First-principles data

crystal, symmetry, system, method, result
monoclinic Sr4Cu2O7, "P21/c, no. 14", -, HSE06, electronic permittivity 5.12; refractive index 2.26; birefringence 0.029; reflectance below the gap 0.150; electronic polarisability 24.8 Å³ per formula unit
orthorhombic MgHgS2, "Pna21, no. 33", -, r2SCAN, static dielectric constant 11.2
monoclinic LaV(PO4)2, "C2, no. 5", -, r2SCAN+U, calculated least direct gap 1.73 eV
C40 TiSi2, P6222, at 300 K, r2SCAN, median free path (heat carriers) 41 nm; median speed (heat carriers) 4.2 km/s; median lifetime (heat carriers) 10 ps